Within rev-vdW-DF2, an ordered monolayer of the thiol C6H5F9S (R-SH → RS* + ½ H2, R = 1H,1H,2H,2H-perfluorohexyl) on Pt(111) (clean surface) (remark: not checked against measurements; a small difference, which magnifies errors) is found to have a ΔE_rxn per additional molecule for a coverage change from 2.50 to 3.00 nm⁻² (exothermic if negative) of -1.6 eV and a ΔE_rxn per additional molecule for a coverage change from 3.00 to 3.75 nm⁻² (exothermic if negative) of -1.9 eV.

Within r2SCAN+rVV10//rev-vdW-DF2, the reaction HI* → H* + I* on Si-terminated IrSi(011) (axes b < a < c) precovered with 8.9 I per nm² (surface cell area 1.57 nm²) (remark: not checked against measurements; the layer rearranges into a higher form than its reference, and a lower one may exist) is found to have a reaction energy with each species adsorbed separately of -0.15 eV.

Within HSE06 hybrid DFT, a sulfur–nitrogen defect pair (SSi–NSi) in c-silicon (charge 0, spin 1/2, about C3v symmetry, nucleus: Si with 4 Si at 2.35 to 2.36 Å, 3.84 Å from the atom with the most spin, mean of 3 alike) (remark: the cell is far too small for this state; sensitive to the k-mesh; the isotropic part lacks core polarization) is found to have a weakest principal silicon-29 hyperfine coupling of -12.1 MHz, a ²⁹Si principal hyperfine coupling constant (intermediate in magnitude) of -12.2 MHz and a largest-magnitude principal value of the ²⁹Si hyperfine tensor of -13.6 MHz.

Within rev-vdW-DF2//r2SCAN+rVV10, the reaction Zn* + 2 F* + Hacnac(g) → Zn vacancy + ZnF(acnac)(g) + HF(g) (acnac = 4-iminopent-2-en-2-olate) at a top Zn atom (originally bonded to 5 F) on ZnF2(110) (1.65 nm² cell) (remark: r2SCAN+rVV10 missed its lab check on which materials etch) is found to have an overall energy of reaction per atom etched of 2.63 eV.

Within r2SCAN+rVV10 on rescaled r2SCAN geometries, the V_Al–Ar complex in AlOs (Pm3̄m) (remark: not checked against measurements; the small cell strains the interstitial, raising its energy; the lone vacancy reconstructs, with one Os atom moved from its own site to a site of Al) is found to have a log₁₀ cv for 50% Ar trapping at 100 °C (cv in vacancies per host atom) of -86.2, a log₁₀ cv for 50% Ar trapping at 400 °C (cv in vacancies per host atom) of -47.6 and a log₁₀ cv for 50% Ar trapping at 800 °C (cv in vacancies per host atom) of -29.7.

Within HISS, Al on Hf's site next to a vacancy of O in monoclinic HfO2 (P21/c) (on the O site with 3 Hf neighbours at a mean 2.08 Å, net spin 0 μB at charge +1 and 1 μB at charge 0) (remark: such values missed their lab check) is found to have a ΔE_rel at q = +1, initial geometry q = 0 of 1.27 eV, an electron–phonon coupling strength (Huang–Rhys factor) in charge state +1, from the geometry of charge state 0 of 40, a ħω_eff, charge state q = +1, along the +1/0 configuration coordinate of 27 meV, a ΔE_rel at q = 0, initial geometry q = +1 of 1.22 eV, an electron–phonon coupling strength (Huang–Rhys factor) in charge state 0, from the geometry of charge state +1 of 39 and a ħω_eff, charge state q = 0, along the +1/0 configuration coordinate of 27 meV.

The reaction P=O + HCl → P(Cl)-OH of one molecule with one P=O bond in BPSG dielectric containing three boron and two phosphorus atoms per 14 silicon atoms (represented by Si₂₈B₆P₄O₇₅) (one site chosen for a low-lying TS, bond length 1.45 Å, attacked P neighbors: 4 O, double-bond O neighbors: 1 P) was studied in PBE0-D3(BJ) on r2SCAN+rVV10 geometries (remark: barely checked against measurements; the glass is a bond-switching model; probably about 0.2 eV too low, to judge by coupled cluster on molecules; the highest of 2 saddles), where its ETS (vs. free gas + empty glass) equals 0.61 eV and its barrier to reaction from the molecule's energetically most favourable state beside the bond equals 1.09 eV.

the dissociation of adsorbed Si(CH₃)₃(N(C(CH₃)(NCH₃))(CH₃)) into adsorbed Me-amd and adsorbed Si(CH₃)₃ on Co(0001) (Me-amd: N,N'-dimethylacetamidinate) was studied in RPBE//rev-vdW-DF2 (remark: the reactant is unbound in this method, so this means little), where its reaction barrier measured from the adsorbed reactant equals 1.21 eV.

A vacancy–beryllium defect pair (VN–BeAl) in wurtzite aluminum nitride (q = 0, point group Cs) was studied in HSE06 at r2SCAN's lattice, where its mean separation of the defect's beryllium atom from 3 neighbouring nitrogen atoms equals 1.715 angstrom.

An O atom (bonded to 1 In and 2 Ga at 1.81 to 2.28 Å) (the higher in coupling of 2 such) in amorphous ternary oxide containing indium and gallium in a mole ratio of 1 to 2 (melt-quench model no. 8, without defects) was studied in HSE06 on r2SCAN geometries (remark: such values missed their lab check; a learned potential made the glass), where its ¹⁷O quadrupolar coupling constant C_Q equals 6.25 MHz.

Within r2SCAN meta-GGA, an O atom (bonded to 3 In and 1 Ga at 1.87 to 2.33 Å) in amorphous In-Ga-Zn oxide (In:Ga:Zn = 4:1:1) (defect-free, quenched sample 6) (remark: such values missed their lab check; a learned potential made the glass) is found to have a ¹⁷O quadrupolar coupling constant C_Q of 2.67 MHz and a ηQ of 0.11.

Within transition-state theory on PBEsol, an O adatom on W(211) (remark: the same calculation in r2SCAN+rVV10 missed its lab check on barriers) is found to have a single-path hopping rate in the most favorable direction at 25 °C of 0.00030 s⁻¹, a single-path hopping rate in the most favorable direction at 100 °C of 0.64 s⁻¹, a single-path hopping rate in the most favorable direction at 250 °C of 4000 s⁻¹ and a single-path hopping rate in the most favorable direction at 400 °C of 510000 s⁻¹.

Within HSE06 hybrid DFT, Ge on Si's site next to Mg on Si's site in beta-Si3N4 (P63/m) (charge -1, spin 1/2, about Cs symmetry, nucleus: Si with 4 N at 1.65 to 1.77 Å, 3.48 Å from the atom with the most spin, mean of 2 alike) (remark: the isotropic part lacks core polarization) is found to have a weakest principal silicon-29 hyperfine coupling of 2.36 MHz, a ²⁹Si principal hyperfine coupling constant (intermediate in magnitude) of 3.63 MHz and a largest-magnitude principal value of the ²⁹Si hyperfine tensor of 3.73 MHz.

the gas-phase ligand exchange Nb((CH3)3CN)(N(CH3)2)3 + Al(CH3)2Cl → Nb((CH3)3CN)(N(CH3)2)2Cl + Al(N(CH3)2)(CH3)2 was studied in collision theory for hard spheres 5 Å across (remark: not checked against measurements; no saddle was found, and the real rate may be far lower; the pair may be trapped as a complex), where its upper limit to log₁₀ k at 100 °C (high-pressure limit, k in cm³ molecule⁻¹ s⁻¹) equals -9.6, its upper limit to log₁₀ k at 200 °C (high-pressure limit, k in cm³ molecule⁻¹ s⁻¹) equals -9.5, its upper limit to log₁₀ k at 300 °C (high-pressure limit, k in cm³ molecule⁻¹ s⁻¹) equals -9.5 and its upper limit to log₁₀ k at 400 °C (high-pressure limit, k in cm³ molecule⁻¹ s⁻¹) equals -9.5.

Within DFT (PBEsol), polar orthorhombic (Pca21) Hf0.5Zr0.5O2 with Ba on 3.12% of the cation sites and compensating vacancies on 1.56% of the O sites ((111) film at +3% biaxial strain, one quasi-random Zr16Hf15BaO63 cell, uniform polarization reversal with the polar and spacer layers swapping roles) (remark: the same calculation in r2SCAN+rVV10 missed its lab check; real films switch at far lower fields) is found to have an intrinsic coercive field from max. dE/dP along the path, forward switching of 10.1 MV/cm and an Ec (intrinsic, max. path slope, backward) of 9.8 MV/cm.

interstitial Rh in amorphous Si₄O₅N₂ (mean of per-cell minimum-energy sites) was studied in r2SCAN+rVV10 on r2SCAN geometries (remark: not checked against measurements; a learned potential made the glass), where its ε(+1/+2) − Ev equals 0.03 eV, its ε(0/+1) − Ev equals 1.35 eV and its ε(-1/0) − Ev equals 2.69 eV.

An isolated [111] wire in vacuum, 0.47 nm in diameter, of Ni (nickel) (Fm3̄m) (10 atoms per unit cell) was studied in DFT (PBEsol), where its N_broken/N_bulk for bonds no longer than 2.94 Å in the ideal cut equals 50 % and its fraction of undercoordinated atoms in the ideal bulk-cut structure equals 100 %.

An yttrium–yttrium defect pair (YGe–YGe) in α-quartz germanium dioxide (charge -1, spin 1/2, about C1 symmetry, nucleus: Ge with 5 O at 1.78 to 1.93 Å, 1.81 Å from the atom with the most spin) was studied in r2SCAN on HSE06 geometries (remark: this charge is never the stable one), where its nuclear quadrupole coupling constant CQ of ⁷³Ge equals 33.0 MHz and its atomic spin population (Voronoi partitioning) equals -0.016 electrons.

A Ga atom (bonded to 4 O; 3.79 Å from the defect) at an O vacancy holding one H (charge -1; as H on metal; the missing O was bonded to 3 Ga; nearest metals Ga at 1.4 Å, Ga at 1.7 Å, Ga at 2.1 Å, Ga at 3.1 Å and Ga at 3.5 Å) in Ga₂O₃ in the amorphous state was studied in r2SCAN meta-GGA (remark: not checked against measurements; a learned potential made the glass; metals trap two of the electrons; without the cell's charged background, about 0.2 eV higher per unit of positive charge; with the core hole its sign may differ), where its initial-state contribution to the Ga 1s binding energy shift from the average over Ga atoms in the defect-free film equals -0.17 eV and its defect-induced initial-state shift in the Ga 1s binding energy of the same atom equals -0.06 eV.

a free-standing (111) slab of monoclinic (P21/c) HfO₂ with 6 cation layers (clean, 1 La-for-Hf substitution and 1 H interstitial per surface cell of 49 Å², dopants in the outermost cation layer) was studied in r2SCAN+rVV10 (remark: this method missed its lab check), where its energy of segregation from the slab's innermost layers (negative when energetically favourable) equals -2.933 eV per La.

A C atom (in a molecule with no bond to the surface; bonded to 3 H and Si; one of 3 alike) of intact adsorbed SiMe3F on am-SiO₂ with a surface OH concentration of 4.1 per nm² (θ = 0.69 nm⁻²) was studied in HSE06 ΔSCF on r2SCAN+rVV10 geometries (remark: not checked against measurements; one small patch, and a learned potential made the glass; the surface is metastable, as it has a lower form), where its core-level C 1s binding-energy shift (relative to C bonded to 3 H and Si in gaseous SiMe3F) equals -0.81 eV.

Within HSE06 hybrid DFT, a hydrogen–chlorine defect pair (Hᵢ–Cl_S) in tungstenite (tungsten disulfide) (P6₃/mmc) (2H polytype, at the measured lattice, charge -1, Cs symmetry, local vibrational mode: the 3rd highest of 5) is found to have a harmonic vibrational wavenumber of 880 cm⁻¹.

Lithium at an interstitial site (Liᵢ) in tetragonal barium titanate (Δμi = 0 for all elements, relative to the elemental phases) was studied in r2SCAN with HSE06 band edges (remark: the perfect host is probably unstable at 0 K; a lower state may be missing; not checked against measurements), where its formation energy with the Fermi level at midgap equals -1.01 eV and its thermodynamically stable charge state at EF = E_VBM + Eg/2 equals 1 e.

Within r2SCAN meta-GGA, Zn/Si co-substituted wurtzite AlN with cation-site fractions of 16.7% Zn and 16.7% Si ((0001) layer under equibiaxial strain of -3%, one Al₃₂Zn₈Si₈N₄₈ special quasi-random cell, domain-wall-free polarity inversion through the h-BN-like layered structure) (remark: the same calculation in r2SCAN+rVV10 missed its lab check; real films switch at far lower fields) is found to have an intrinsic coercive field from max. dE/dP along the path, forward switching of 61.4 MV/cm and an Ec (intrinsic, max. path slope, backward) of 63.2 MV/cm.

the perfect fcc lattice of iridium (tension normal to (331) at 0 K, lateral lattice fixed, no shear, smallest cell so no slip is possible, tensile stress positive) was studied in DFT (PBEsol), where its axial stress at an applied strain of 18% equals 50.1 GPa, its axial stress at an applied strain of 18.75% equals 49.9 GPa, its axial stress at an applied strain of 19.5% equals 49.8 GPa, its axial stress at an applied strain of 21% equals 49.4 GPa, its axial stress at an applied strain of 24% equals 48.4 GPa and its axial stress at an applied strain of 27% equals 47.5 GPa.

Within HSE06 on r2SCAN geometries, an O atom (bonded to 1 Ga and 3 Zn; 3.20 Å from the defect) at an O vacancy holding one H (charge -1; as H on metal; the missing O was bonded to 2 Ga and 1 Zn; nearest metals Ga at 1.9 Å, Zn at 2.1 Å, Ga at 2.6 Å, Zn at 3.0 Å and Zn at 3.1 Å) in amorphous Ga-Zn oxide (Ga:Zn = 1:1) (remark: such values missed their lab check; a learned potential made the glass; metals trap two of the electrons) is found to have a ¹⁷O quadrupolar coupling constant C_Q of -2.34 MHz.

Bismuth on the aluminum site in gallium aluminum phosphide (Ga3AlP4) (P-43m, No. 215) (an ordered alloy) was studied in HSE06 hybrid DFT (remark: spin-orbit coupling matters here, and is left out), where its ε(+1/+2) − Ev equals 0.67 eV, its Ec − ε(+1/+2) equals 1.62 eV, its ε(0/+1) − Ev equals 1.23 eV and its Ec − ε(0/+1) equals 1.06 eV.

The recoil ejection of RuH from the surface of Ru(0001), with a full layer of H in fcc hollows (outward normal recoil on the RuH moiety as a whole, bridging ligands shared with neighbours included, surface coordination 9 Ru-Ru/2 Ru-H/2 H-Ru, Ru 1.04 Å down from the highest atom, 1.01 nm² surface cell, 0 K) was studied in r2SCAN molecular dynamics (remark: this method missed its lab check on differences between elements' cohesive energies; it probably has to squeeze past another atom), where its threshold recoil energy (at which the Ru leaves as Ru) equals 8.41 eV.

an As vacancy near the interface of Al₂O₃ on cation-terminated In₀.₅Ga₀.₅As(001) (In₀.₅Ga₀.₅As side of interface 1 (upper cation-terminated (001) face, against Al₂O₃), 7.9 Å deep, coordinated by 2 Ga + 2 In) was studied in HISS (remark: one site in one model; not converged with the cell's size; the same calculation in HSE06 missed its lab check), where its U_eff = E(q+1) + E(q−1) − 2E(q) at q = 0 equals -0.03 eV and its U_eff = E(q+1) + E(q−1) − 2E(q) at q = -1 equals 0.46 eV.

Within LDA on r2SCAN+rVV10 geometries, (0001)-oriented wurtzite ZnO between shorted (110)-oriented tungsten electrodes (8 cation planes, bcc W electrodes pseudomorphically strained to the film, single domain) (remark: not checked against measurements; an interface reacted; sensitive to the k-mesh; a band edge is near the Fermi level in r2SCAN+rVV10, so carriers may spill into the film) is found to have an electric field across the film thickness (negative when opposing the polarisation) of 0.8 MV/cm.

NH2NH adsorbed on Mo(321) precovered with 2.4 (Cp) per nm² (1.67 nm² cell) was studied in rev-vdW-DF2 (remark: the layer has a lower arrangement that the search missed), where its d_min(N–Mo), adsorbate N to surface Mo equals 2.14 angstrom, its longest N-H bond length in the adsorbate equals 1.03 angstrom and its adsorbate N–N bond length equals 1.45 angstrom.

A hydrogen–zinc defect pair (Hᵢ–Zn_Al) in α-alumina (charge +1, spin 1/2, about C1 symmetry, nucleus: Al with 6 O at 1.82 to 1.98 Å, 1.89 Å from the atom with the most spin) was studied in HSE06 hybrid DFT, where its ²⁷Al nuclear quadrupole coupling constant (NQCC) equals -2.51 MHz, its quadrupolar asymmetry parameter ηQ equals 0.12, its atomic spin population (Voronoi partitioning) equals -0.008 electrons, its PAW-sphere s spin population of the atom equals -0.003 electrons, its p-projected spin magnetization within the atom's PAW sphere equals -0.005 electrons and its d contribution to the site's PAW-sphere spin magnetisation equals -0.002 electrons.